Calculated properties

wurtzite ZnO (space group P63mc), Mg on Zn's site next to interstitial Li, charge +1, Cs symmetry, local vibrational mode: the 2nd highest of 5 by r²SCAN (remark: may lie within the host's longitudinal optical band) -> share of the mode's kinetic energy (on the defect's Li) 0.27, share of the mode's kinetic energy (on an O 1.92 Å from the defect's Li, the highest in share of 3 such) 0.05, share of the mode's kinetic energy (on an O 1.92 Å from the defect's Li, the 2nd highest in share of 3 such) 0.04, share of the mode's kinetic energy (on an O 1.92 Å from the defect's Li, the 3rd highest in share of 3 such) 0.03, angle of the motion from the c axis (for the defect's Li) 87 degrees
BiSbTe3 (space group P2/m), interstitial Pd, an ordered alloy, with the pure elements as reservoirs by r2SCAN+rVV10 with HSE06 band edges (remark: an unsure finite-size correction; a lower state may be missing; not checked against measurements) -> formation energy with Fermi level in mid gap 0.22 eV, most stable charge with Fermi level in mid gap 0.00 e
hydrogenated amorphous silicon, with 10% H (modelled as H12Si108), reaction Si-H + NH3 → Si-NH2 + H2 of one molecule with one Si-H bond, at one 1.5 Å bond picked for a low transition state, with the attacked Si bonded to H at 1.50, Si at 2.35, Si at 2.36 and Si at 2.38 Å, and the leaving H to 1 Si by PBE0-D3(BJ) on r2SCAN+rVV10 geometries (remark: a learned potential made the glass) -> calculated gap of the cell at Γ (before the molecule comes) 2.23 eV, calculated gap of the cell at Γ (with the molecule beside it, before it reacts) 2.08 eV, calculated gap of the cell at Γ (in the product) 2.23 eV
MgZnO2:Mo (Pmc2₁, No. 26) with Mo substituting for 3.12% of the Zn (6.6×10²⁰ cm⁻³), ordered alloy, periodic array of neutral dopants, at the undoped r2SCAN lattice, site symmetry 1, no spin-orbit coupling by r²SCAN (remark: not checked against measurements; another form is close in energy, and other methods may prefer it) -> band velocity relative to the undoped band's (corrected for the array's band folding, at the Fermi surface) 0.94, spectral weight kept by the unfolded band (at the Fermi surface) 93 %, share of the band on Mo (at the Fermi surface) 4.7 %, share of the band on the replaced atom before doping (at the Fermi surface) 1.0 %
clean m-HfO2(-111), surface O atom (bonded to 2 Hf, and to Si of the adsorbate; level with the adsorbate-free surface's top heavy atom) beside intact adsorbed SiH3(NiPr2), adsorbed at a surface density of 0.76 × 10¹⁴ per cm² by r2SCAN on r2SCAN+rVV10 geometries (remark: at best metastable, as a reacted form is lower) -> Bader charge of O (ground state) -1.42 e, Bader charge of O (with the core hole, counting its charge) -0.86 e
cubic GaSb, gallium-on-antimony antisite defect, charge-state-specific ground-state geometry by HSE (remark: not checked against measurements) -> lowest principal value of the elastic dipole (positive if it expands the crystal) (charge -1, Fermi level at the valence band top) -6.4 eV, middle principal value of the elastic dipole (positive if it expands the crystal) (charge -1, Fermi level at the valence band top) -0.7 eV, highest principal value of the elastic dipole (positive if it expands the crystal) (charge -1, Fermi level at the valence band top) -0.7 eV
hydrolytic Si–N scission by the acid H3O⁺(aq) in a SiF3-N(SiH3)2 cluster representing silicon nitride, with 6 extra explicit water molecules and 1 M etchant, via an associative route by B3LYP-D4/C-PCM (remark: this method missed its lab check; probably too high, as the hydronium must stay beside the bond; ωB97M-V's Si-N barriers are far below those from measured etch rates) -> Gibbs energy rise at 25 °C (between the two points that set ωB97M-V's barrier) 43.4 kJ/mol
NiAl (space group #221), random substitution of nickel by platinum, 25.0 defects per 100 lattice sites, i.e. 50% of the Ni sublattice, static lattice, directionally averaged by LDA + Kubo-Greenwood on PBEsol geometries (remark: spin-orbit coupling, which is left out, would probably raise it) -> residual resistivity 11.8 μΩ cm, residual resistivity per defect concentration 0.47 μΩ cm per % of sites
Ga_As defect near the Al2O3/In0.5Ga0.5As(001) interface with cation termination, (2 Ga, 2 In)-coordinated site in In0.5Ga0.5As, d = 4.7 Å from interface 2, lower cation-terminated (001) face in contact with Al2O3 by HSE (remark: one site in one model; one charge is only metastable; not converged with the cell's size; this method missed its lab check) -> transition level above valence band of In0.5Ga0.5As (+2/+1) -0.24 eV, transition level below conduction band of In0.5Ga0.5As (+2/+1) 0.76 eV, transition level above valence band of amorphous Al2O3 (+2/+1) 1.66 eV, transition level below conduction band of amorphous Al2O3 (+2/+1) 3.77 eV, transition level above valence band of In0.5Ga0.5As (+1/0) -0.02 eV, transition level below conduction band of In0.5Ga0.5As (+1/0) 0.54 eV
baddeleyite (ZrO2), complex formed by a substitutional lanthanum impurity at the zirconium site and a substitutional germanium impurity at the zirconium site, charge-state-specific ground-state geometry by DD-r2SCAN (remark: the pair may not be bound; its two charges lie on unlike sites or axes; not checked against measurements) -> transition level above valence band (-1/-3) 4.72 eV, pressure coefficient of the transition level's height above the valence band (-1/-3) 65 meV/GPa, pressure coefficient of the transition level's depth below the conduction band (-1/-3) -63 meV/GPa
the reaction Ti(CH3CH(CH3)O)2* → Ti(CH3CH(CH3)O)(CH3C(CH3)O)* + H* on Si/Ti-terminated C54-TiSi2(131) (axes a < b < c) by RPBE//rev-vdW-DF2 (remark: the barrier may be too low, as DFT didn't follow the whole path) -> activation barrier from the adsorbed reactant 1.11 eV
β-Ga2O3 (space group #12), complex formed by a substitutional zinc impurity at the gallium site and a substitutional beryllium impurity at the gallium site, charge-state-specific ground-state geometry by DD-r2SCAN (remark: not checked against measurements) -> lowest principal value of the elastic dipole (positive if it expands the crystal) (charge 0) -2.4 eV, middle principal value of the elastic dipole (positive if it expands the crystal) (charge 0) 1.1 eV, highest principal value of the elastic dipole (positive if it expands the crystal) (charge 0) 3.0 eV
CoSi2 (space group #225), (111) cleavage with Ga replacing Si atoms at the fracture plane, fluorite-type structure, 2.05 Ga per nm² (1 per 4 primitive surface cells), charge-neutral cell, cleaved between atomic planes 1.53 Å apart, Si-terminated on both sides by RPBE on rescaled r2SCAN geometries (remark: not checked against measurements) -> change in the rigid work of separation per Ga atom (from the pure crystal's) -0.44 eV, peak traction (in rigid separation, estimated at r2SCAN's peak opening) 23.4 GPa, relative change in the peak traction (from the pure crystal's, estimated at r2SCAN's peak opening) -7.0 %
β-Si3N4 (space group #176), complex formed by a silicon-on-nitrogen antisite defect and a substitutional aluminum impurity at the silicon site, N site surrounded by 3 Si atoms averaging 1.73 Å away, m_tot(q = 0) = 0 μB, m_tot(q = -1) = 1 μB, q = -1 not in its ground-state configuration by HSE (remark: one charge is never the lowest (negative U); the pair isn't bound at some charges; other motions may carry the capture; such barriers missed their lab check, and real ones can be far lower) -> Marcus capture barrier (hole capture at charge -1) 1.76 eV
P loss from adsorbed MoP(PF3)3 to give Mo(PF3)3* and P* on β-Mo2N(001) with Mo/N termination by optB88-vdW//rev-vdW-DF2 (remark: this method puts whole depositions too far uphill) -> reaction energy (each species adsorbed separately) 0.08 eV
gas-phase proton-transfer reaction BH(CH3)2 + H2 → BH2CH3 + CH4 by transition-state theory with Eckart tunneling on CCSD(T)//ωB97X-D3(BJ) (remark: the same calculation in ωB97M-V missed its lab check on rates) -> log10 of the rate constant in cm³ molecule⁻¹ s⁻¹ (100 °C, high-pressure limit) -27.2, log10 of the rate constant in cm³ molecule⁻¹ s⁻¹ (200 °C, high-pressure limit) -24.1, log10 of the rate constant in cm³ molecule⁻¹ s⁻¹ (300 °C, high-pressure limit) -22.1, log10 of the rate constant in cm³ molecule⁻¹ s⁻¹ (400 °C, high-pressure limit) -20.7